compound	space group	theory	result
C13H11CdCl2NO5	P21	r2SCAN+rVV10	⟨q_Bader⟩(N) -1.36 e; ⟨q_Bader⟩(H) 0.30 e; ⟨q_Bader⟩(Cd) 1.27 e; ⟨q_Bader⟩(C) 0.34 e; ⟨q_Bader⟩(O) -1.25 e; ⟨q_Bader⟩(Cl) -0.66 e
Nb4WSi3	I4/mcm	r²SCAN	⟨q_Bader⟩(Nb) 0.85 e; ⟨q_Bader⟩(W) -0.03 e; ⟨q_Bader⟩(Si) -1.12 e
La3Zn2Al7	R-3m	r²SCAN	⟨q_Bader⟩(La) 1.16 e; ⟨q_Bader⟩(Zn) -1.08 e; ⟨q_Bader⟩(Al) -0.19 e
C7H7N5S	C2/c	r2SCAN+rVV10	⟨q_Bader⟩(C) 0.40 e; ⟨q_Bader⟩(H) 0.25 e; ⟨q_Bader⟩(N) -0.90 e; ⟨q_Bader⟩(S) -0.04 e
LaSc2Te4	Cmcm	r2SCAN+rVV10	⟨q_Bader⟩(La) 1.69 e; ⟨q_Bader⟩(Sc) 1.63 e; ⟨q_Bader⟩(Te) -1.24 e
Co2NiIrAl4	R-3m	r²SCAN	⟨q_Bader⟩(Co) -1.27 e; ⟨q_Bader⟩(Ni) -1.94 e; ⟨q_Bader⟩(Ir) -3.65 e; ⟨q_Bader⟩(Al) 2.03 e
Cs2NaSbBr6	Fm-3m	r2SCAN+rVV10	⟨q_Bader⟩(Cs) 0.87 e; ⟨q_Bader⟩(Na) 0.86 e; ⟨q_Bader⟩(Sb) 1.47 e; ⟨q_Bader⟩(Br) -0.68 e
Li2CuF5	C2/c	r²SCAN	⟨q_Bader⟩(Li) 0.92 e; ⟨q_Bader⟩(Cu) 1.76 e; ⟨q_Bader⟩(F) -0.72 e